Simulation summary

[r²SCAN+SOC] Sc6GeTe2S3 (space group C2, #5) (remark: doubtful: it includes the strain energy of another functional's geometry): ΔH_mix relative to Sc6GeS5 (C2/m) and Sc6GeTe5 (C2/m) = 71.52 meV/atom